Simulation summary

Formula; Space group; Case; Method; Remark; Result
gas-phase dissociative ionization e⁻ + Mg(NMe2)(OH) → Mg(NMe2) + OH⁺ + 2 e⁻; -; -; PBE0-D3(BJ)//ωB97X-D3(BJ); not checked against measurements; minimum energy thermochemically required for the reaction at 0 K 17.36 eV
Si(111) with one H on each top Si atom; -; etch step (*Si)SiI3 + I(g) → *Si• + SiI4(g) (I• breaking the last Si-Si back bond), 1.15 nm² cell; r²SCAN+rVV10; "this method missed its lab check on barriers; a lower path may exist; its electronic state is in doubt; semilocal DFT tends to lower or remove radicals' barriers"; "activation energy from the adsorbed state 1.18 eV; reverse barrier from the adsorbed products 1.29 eV"
gaseous Zn(SiMe3); -; name: (trimethylsilyl)zinc; ωB97M-V//ωB97X-D3(BJ); -; "energy change of the cation on relaxation from the neutral geometry -0.35 eV; E(anion//anion) − E(anion//neutral) -0.24 eV"
the gas-phase dissociation VI3 → VI2 + I; -; -; CCSD(T)//ωB97X-D3(BJ); "not checked against measurements; some of this molecule's thresholds have a large triples correction"; bond dissociation energy D_0 2.11 eV
freestanding Hf0.5Zr0.5O2 membrane with (100) faces and 6 cation layers, derived from the polar oIII polymorph (Pca2_1); -; polar axis c, Hf and Zr in alternate planes, 1×2 cell, bare, doped with 1 Ti for Hf per 51 Å² cell, dopants in the outermost cation layer at the face with the lower vacuum level before doping; r²SCAN on r²SCAN+rVV10 geometries; "the same calculation in r2SCAN+rVV10 missed its lab check; the doped film is only metastable with the dopants in the middle"; titanium segregation energy E_seg (zero at mid-film, negative = more stable) -0.622 eV per Ti
baddeleyite-type HfO2; -; Au interstitial, charge +1, atom: Au with 6 O at 2.07 to 2.60 Å and 4 Hf at 2.65 to 2.83 Å, part of the defect; HSE06 ΔSCF on r²SCAN geometries; "such values missed their lab check, which had only other elements; the frozen core may make Au's shifts too large"; Au 4f XPS chemical shift vs. Au on the Hf site (q = -3) 1.89 eV
amorphous SiO2 film with TiN(001) top and bottom electrodes and 1.7 × 10¹⁴ cm⁻² of extra oxygen; -; "O atom (bonded to 2 Si at 1.64 to 1.67 Å with an angle of 94°; 4.2 Å into the amorphous SiO2 from the electrode's outer plane) in a stack"; PBEsol ΔSCF on r²SCAN geometries; "atoms' shifts narrowly missed their lab check; one small model of the interface; the shift's zero is unsure by a few tenths of an eV"; "O 1s core-electron binding energy shift (ΔCEBE), zeroed at the mean for amorphous SiO2 lying 3 to 5.5 Å from the metal -0.21 eV; initial-state component of the O 1s BE shift (vs. mean BE 3–5.5 Å from the metal in a-SiO2) -0.12 eV; screening contribution to the O 1s binding energy shift relative to the average at 3–5.5 Å from the metal in amorphous SiO2 -0.09 eV"
a shorted capacitor of wurtzite Al0.67Sc0.33N (0001) between Si-ended CoSi2(111) electrodes; -; 8 cation planes thick, ordered alloy with zigzag chains of the rarer cation, fluorite-type CoSi2 strained to fit the film, abrupt single-domain model, at the interface that the polarization points away from; r²SCAN+rVV10; "not checked against measurements; an electrode reconstructed"; "area-normalised count of contacts from film aluminum to electrode silicon 3.6 per nm²; shortest distance from a film aluminum atom to an electrode silicon atom 2.55 Å; mean interfacial bond length between film Al and electrode Si 2.68 Å; area-normalised count of contacts from film scandium to electrode cobalt 4.8 per nm²; shortest distance from a film scandium atom to an electrode cobalt atom 2.73 Å; mean interfacial bond length between film Sc and electrode Co 3.00 Å"
Mo; Im-3m; self-supporting film (orientation (100), thickness 1.73 nm), 11 atomic layers, 300 K, current along [001]; RPBE on rescaled r²SCAN geometries; not checked against measurements; "Sharvin conductance per unit width 19.8 G₀/nm; ballistic conductance per unit cross-sectional area 0.878 ×10¹⁵ S/m²; bulk-normalized ballistic conductance per area 0.705; conductivity normalised by its bulk value at the same constant τ 0.416"
hexagonal CdS; -; substitutional Cr impurity at the Cd site, with the pure elements as reservoirs; r²SCAN+rVV10 with HSE06 band edges; not checked against measurements; "defect formation enthalpy with the Fermi energy at midgap 0.61 eV; equilibrium charge state for a mid-gap Fermi level 1 e"
gas-phase ion-pair formation e⁻ + TaMeCl → TaMe⁺ + Cl⁻ + e⁻; -; -; ωB97M-V//ωB97X-D3(BJ); "not checked against measurements; a ground state's spin is unsure"; minimum energy thermochemically required for the reaction at 0 K 8.10 eV
Si–C bond-breaking reaction of Si(OH)3-CH2SiH3 (a cluster modeling SiC or SiCO) with HF2⁻ in water; -; 3 further explicit waters, etchant at 1 mol/L, associative path; LC-ωPBE-D3(BJ)/SMD//B3LYP-D4; this method missed its lab check; "relative Gibbs energy of the pre-reactive complex (25 °C, separated reactants as zero) 20.6 kJ mol⁻¹; relative Gibbs energy of TS1 (Si-F formation, 25 °C, separated reactants taken as zero) 68.1 kJ mol⁻¹; ΔG of the adduct intermediate with respect to the separate reactants at 25 °C 42.4 kJ mol⁻¹; ΔG‡ of TS2 for Si–C cleavage with 3 H transfers at 25 °C, measured from the separated reactants 160.6 kJ mol⁻¹; relative free energy of the product complex (PC) at 25 °C, with the sum of the isolated reactants set to zero -73.9 kJ mol⁻¹"
amorphous Al2O3 with 7.2 OH per nm²; -; "reaction Mo(CO)6 → Mo(CO)5* + CO at a full inhibitor layer of iodoethane (bound by EtI + H* → C2H5* + HI; 4.5 per nm²), less one molecule per cell,, 1.11 nm² cell"; r²SCAN+rVV10; "not checked against measurements; an unconfirmed saddle; one patch of a glass that a learned potential made; the slab has a lower form"; "transition-state level, with the zero of energy at the separated reactants 0.75 eV; activation barrier from the adsorbed state 1.34 eV"
Cu; Fm-3m; Cu vacancy at the intrinsic stacking fault on (111); PBEsol on r²SCAN geometries; not checked against measurements; segregation energy at the site closest to the fault plane (negative = bound) -0.004 eV
CH2C(CH)O* → CH2CCH* + O* on the Si-terminated NiSi2(111) surface; -; -; RPBE//rev-vdW-DF2; -; activation energy from the adsorbed reactant 1.10 eV
Ir3La7; P63mc; r2SCAN structure; r²SCAN + SOC + Boltzmann transport with a constant mean free path; the same calculation in r2SCAN missed its lab check; "apparent carrier conc. n_Hall at 295 K (from magnitude of avg. RH) 3.11 ×10²² cm⁻³; Hall mobility per nanometre of carrier mean free path (T = 295 K) 0.598 cm²/Vs"
amorphous Si3N4 with surface densities of 4.3 NH2 and 4.3 NH per nm²; -; "reaction [C11H19O2]* + MoCl5 → Cl* + [C11H19O2]MoCl4 at a full inhibitor layer of 2,2,6,6-tetramethyl-3,5-heptanedione (enol) (bound by Hthd + NH2* → C11H19O2* + NH3; 1.7 per nm²), less one molecule per cell,, 1.16 nm² cell, gas at 10 Pa"; transition-state theory on optB88-vdW//r²SCAN+rVV10; "not checked against measurements; a higher saddle may lie on the way; from a constrained structure, not a true saddle; its edge-sharing tetrahedra may be unusually reactive; one patch of a glass that a learned potential made; the adsorbed precursor is ionized, so this holds only at about one per cell; the reference layer relaxed to a lower form; the slab has a lower form; with estimated vibrations"; log10 of the first-order rate constant for reaction of the adsorbed species, in s⁻¹, at 400 °C -15.8
underdense amorphous InGaZnO4 of density 5.53 g/cm³; -; Zn atom (bonded to 4 O at 1.97 to 2.10 Å), defect-free, quenched sample 8; r²SCAN; "such values missed their lab check; a learned potential made the glass"; "⁶⁷Zn quadrupole coupling C_Q (eQV_zz/h) 18.9 MHz; electric-field-gradient (EFG) asymmetry η 0.65"
transition state of the gas-phase silylation RuCp2 + SiH4 → Ru(SiH3)Cp + CpH; -; singlet path, step 1 of 2; ωB97X-D3(BJ); -; "H-C internuclear distance for the bond formed in going from reactants to products 2.63 Å; MBO of the H–C bond that forms in the reaction 0.00"
Mo_Al at the Σ5 (310)[001] STGB of CsCl-type RhAl; -; one solute atom per 0.84 nm²; GGA-PBEsol; not checked against measurements; change in Griffith work of interfacial separation per solute atom (Rice-Wang, negative if embrittling), solute at the energetically preferred site on either fracture surface 0.35 eV
RhLi4H4; I4/m; r2SCAN structure; PBEsol + Boltzmann transport with a constant relaxation time; "the same calculation in r2SCAN missed its lab check on Hall coefficients for a constant mean free path; a component's sign depends on the scattering that is assumed"; "ordinary RH (B ∥ a, B → 0, 295 K) -0.006 ×10⁻¹⁰ m³/C; low-field ordinary RH (295 K, H ∥ c) -6.79 ×10⁻¹⁰ m³/C; low-field ordinary Hall constant at 295 K, averaged over field directions (positive if hole-like) -2.27 ×10⁻¹⁰ m³/C"
gaseous Zr(OEt)3⁺; -; singlet, cation of: triethoxozirconium; ωB97X-D3(BJ); -; "q_Hirshfeld(Zr) 1.17 e; Hirshfeld charge on each ethoxo ligand -0.06 e"
Ga-doped polar orthorhombic ZrO2 (Pca2₁) with Ga on 6.25% of cation sites and charge-compensating vacancies on 1.56% of O sites; -; (001) film at +2% biaxial strain, one quasi-random Zr30Ga2O63 cell; r²SCAN+rVV10; -; "volume/cation 34.70 Å^3; mean displacement of the anions along the polar axis from the cubic fluorite positions 0.214 Å; average biaxial film stress σf (compressive negative) 7.2 GPa"
amorphous In-Ga-Zn oxide (In:Ga:Zn = 3:1:2); -; "O atom (bonded to 2 In, 1 Ga and 1 Zn; 4.00 Å from the defect) at interstitial H (charge +1; as a hydroxyl; nearest metals In at 2.6 Å, In at 2.7 Å, In at 2.7 Å, Zn at 2.9 Å and Ga at 3.0 Å)"; HSE06 on r²SCAN geometries; "such values missed their lab check; a learned potential made the glass; the structure isn't a minimum in HSE06"; nuclear quadrupole coupling constant C_Q of ¹⁷O -2.16 MHz